{"formula": "Ga4SbAs3", "sg": "P3m1", "measured": "GaAs0.75Sb0.25 (alloy, F-43m): band gap = 1.08 eV (film, 300 K, photoemission)", "xc": "r2SCAN+rVV10", "calculated band gap [eV]": 0.00}
{"formula": "Mg3HgB6O13", "sg": "Cmm2", "xc": "DFT-HSE06", "calculated band gap [eV]": 4.12}
{"formula": "sodium palladium oxide (NaPd7O12)", "sg": "Im-3", "xc": "DFT-r2SCAN", "calculated band gap [eV]": 0.00}
{"formula": "WTeS", "sg": "Pnnm", "xc": "DFT-HSE06", "calculated band gap [eV]": 1.15}
{"formula": "titanium iron nickel silicide (Ti2Fe2NiSi)", "sg": "Cmcm", "xc": "DFT-r2SCAN", "calculated band gap [eV]": 0.00}
{"formula": "La27As26I", "sg": "Pm-3m", "xc": "r2SCAN+rVV10", "calculated band gap [eV]": 0.00}
{"formula": "LuWO5", "sg": "C2/c", "xc": "r2SCAN+U", "calculated band gap [eV]": 1.26}
{"formula": "KSiAsTe", "sg": "Pca21", "xc": "DFT-HSE06", "calculated band gap [eV]": 2.11}
{"formula": "SrMgSbF", "sg": "R-3m", "xc": "r2SCAN+rVV10", "calculated band gap [eV]": 1.51}
{"formula": "W3TeS5", "sg": "Cmc21", "xc": "DFT-HSE06", "calculated band gap [eV]": 1.35}
{"formula": "strontium hafnium nitride (SrHfN2)", "sg": "P4/nmm", "xc": "r2SCANh", "calculated band gap [eV]": 2.63}
{"formula": "PbBi4Si5O18", "sg": "Pm", "xc": "DD-r2SCANH with spin-orbit coupling", "calculated band gap [eV]": 4.42}
{"formula": "manganese iron hydride (Mn2FeH6)", "sg": "Fm-3m", "xc": "DFT-HSE06", "calculated band gap [eV]": 3.57}
{"formula": "MgPdO3", "sg": "R-3", "xc": "r2SCAN+rVV10", "calculated band gap [eV]": 2.01}
{"formula": "Sr2Mg2Sb2Te", "sg": "R-3m", "xc": "DFT-HSE06", "calculated band gap [eV]": 1.67}
{"formula": "Li3Sb(OH)6Cl2", "sg": "R-3m", "xc": "DFT-HSE06", "calculated band gap [eV]": 4.96}